First-principles data

Crystal & Space group & Case & Theory & Result & measured \\
\hline
hexagonal LiO & P63/mmc & strained +4.5% in shear between [0001] and [11-20] & DFT-LDA & lowest optical phonon frequency at Γ (imaginary shown as negative) 135.5 1/cm; average high-frequency dielectric constant 3.248; n_avg (long-wavelength limit, mean over directions) 1.802 & - \\
Na2CaHfTe4 & P2/m & -2.4% biaxial strain in the (001) plane & GGA-PBEsol & lowest optical phonon frequency at Γ (imaginary shown as negative) 47.85 1/cm & - \\
Ti3MnFe2 & P4/mmm & under 8 GPa pressure & r²SCAN & lowest optical phonon frequency at Γ (imaginary shown as negative) 133.2 1/cm & - \\
chalcopyrite CdSnP2 & I-42d & +2.25% shear strain between [001] and [100] & HSE & lowest optical phonon frequency at Γ (imaginary shown as negative) 62.37 1/cm & - \\
Pd3Zn & Pm-3m & ε_biax = +0.75% in the (001) plane & WC & lowest optical phonon frequency at Γ (imaginary shown as negative) 129.3 1/cm & - \\
MnCo2In3 & Cmmm & - & r²SCAN & lowest optical phonon frequency at Γ (imaginary shown as negative) 73.38 1/cm & - \\
CaSb2S3O & Cm & - & r²SCAN & lowest optical phonon frequency at Γ (imaginary shown as negative) -92.84 1/cm; average high-frequency dielectric constant 6.055; n_avg (long-wavelength limit, mean over directions) 2.461 & - \\
rhombohedral graphite (C) & - & under 1.5 GPa pressure & optB88-vdW & lowest optical phonon frequency at Γ (imaginary shown as negative) 854.7 1/cm & - \\
BaO & P63/mmc & - & r²SCAN & lowest optical phonon frequency at Γ (imaginary shown as negative) 78.15 1/cm; average high-frequency dielectric constant 3.443; n_avg (long-wavelength limit, mean over directions) 1.855; birefringence Δn (n_e − n_o) -0.016 & BaO (Fm-3m): electronic permittivity = 4 (square of refractive index), refractive index = 1.98 (at 589.3 nm, 293 K) \\
ordered Lu2Se2.5S0.5 & P-1 & constrained to the Y4Se5S lattice & r²SCAN & lowest optical phonon frequency at Γ (imaginary shown as negative) 50.60 1/cm & - \\
BaSiF6 & R-3m & uniaxially strained by +3% along [0001], zero transverse strain & HISS & lowest optical phonon frequency at Γ (imaginary shown as negative) 40.15 1/cm & - \\
GeSi9C2 & Pmm2 & +2.4% uniaxial strain along [100], other dimensions held & PET-MAD-S 1.6 (machine-learned potential) & lowest optical phonon frequency at Γ (imaginary shown as negative) 89.42 1/cm & - \\